1. CaMgCl4 in #12, +2% [010] uniaxial strain, lateral dimensions fixed: PBE+D3(BJ) lowest optical phonon at the zone centre (negative if imaginary) 80.45 cm⁻¹